- InGaAl3Sb5 in Imm2: r²SCAN+SOC (remark: doubtful: it includes the strain energy of another functional's geometry) E_form -0.25 eV atom⁻¹
- (001) BaLa2SnO6 surface in P2_1/c, 13.1 Å film: DFT (r2SCAN) E_vac − E_VBM 3.88 eV
- Cu4Hg2SnPbSe8 in Imm2: optB88-vdW computed Eg 0.00 eV
- Nb3WSi2C6 in P3m1, tantalum at the niobium position (Ta_Nb) (site 1 of 3), 1 in 9: DFT (r2SCAN) ΔE_sub -0.20 eV
- anti-bixbyite Mg3N2: DFT (PBEsol) E_form -0.81 eV atom⁻¹; vs lab value: formation enthalpy -461 kJ/mol (cubic)
- ScNi, (110) film, about 9 Å thick: DFT (PBEsol) density of states within about 0.2 eV of the Fermi energy 0.647 states/eV per atom
- Ta2WMo2 in Fmm2, neutral Ta-on-W antisite, 35-atom cell: DFT (r2SCAN) largest displacement of a host atom 0.029 Å
- Zr5NO2, (110)-oriented slab, about 10 Å thick (on the ordered crystal's own axes): hybrid DFT (HSE06) computed Eg 0.00 eV